We ran PBE+D3(BJ) on In2SeS [P-6m2] and found that its unit cell dimension a is 3.956 Å and its c-axis length is 16.36 Å. When the (100) surface of Ni2GeSi [P21, no. 4] (9.1 Å thick film) is calculated with r2SCAN, the γ_surf is 0.58 J m-2.